Simulation summary

- SrMg2Rh in R3m, neutral Mg-on-Rh antisite, 32-atom cell, from the pure elements: r2SCAN meta-GGA defect formation enthalpy ΔHf 1.68 eV
- MgScCo4B4 in P4/mmm, No. 123, neutral antisite cobalt on the boron sublattice (site 2 of 2), pure-element reservoirs, 40-atom supercell: HSE06 hybrid DFT (remark: doubtful: it includes the strain energy of another functional's geometry) defect formation enthalpy ΔHf 3.12 eV
- Nb6Mo5Rh in C2/m, No. 12, neutral antisite rhodium on the molybdenum sublattice (site 2 of 3), pure-element reservoirs, 24-atom supercell: r2SCAN meta-GGA defect formation enthalpy ΔHf -0.61 eV
- HfGe3Si2N8 in C2/m, No. 12, neutral antisite silicon on the germanium sublattice (6-fold site), pure-element reservoirs, 28-atom supercell: SevenNet-l3i5+D3(BJ) (machine-learned potential) defect formation enthalpy ΔHf -2.38 eV
- NbW2SnS8 in P3m1, No. 156, neutral tungsten vacancy (site 2 of 2), pure-element reservoirs, 36-atom supercell: rVV10 defect formation enthalpy ΔHf 4.31 eV
- Ti3Cu2O in P4_132, No. 213, neutral titanium vacancy, pure-element reservoirs, 24-atom supercell: HSE06 hybrid DFT (remark: doubtful: it includes the strain energy of another functional's geometry) defect formation enthalpy ΔHf 1.31 eV
- SnSi6 in C2/m, neutral Si vacancy (site 6 of 6), 42-atom cell, Sn-rich: DFT (PBEsol) defect formation enthalpy ΔHf 1.85 eV
- L21 HfCu2Al, neutral copper vacancy, pure-element reservoirs, 32-atom supercell: PET-OMat-S (machine-learned potential) defect formation enthalpy ΔHf 0.76 eV